Calculated properties

DFT-PBEsol predicts that InGa$_2$N$_3$ (Imm2) has a polycrystalline transverse sound velocity of 3.587 km s⁻¹ and a Θ$_D$ (elastic) of 511.6 K.